We ran PBE+D3(BJ) on a freestanding sheet of Sn2GeTe2Se4 (remark: doubtful: it includes the strain energy of another functional's geometry) and found that its mixing enthalpy ΔH_mix with respect to Sn2GeSe6 and Sn2GeTe6 in the same 2D structure is 8.055 meV per atom.